DFT results

We ran DFT-r2SCAN on BaCu2Al9 [I41/amd] and found that its principal EFG component V_zz at the Ba site is -1.31 ×10²¹ V/m², its asymmetry parameter η of the Ba EFG tensor is 0.00, its Ba quadrupolar coupling constant C_Q (absolute value) is 7.49 MHz, its highest-frequency Ba NQR line is 3.75 MHz, its principal EFG component V_zz at the Cu site is -0.34 ×10²¹ V/m² and its asymmetry parameter η of the Cu EFG tensor is 0.16.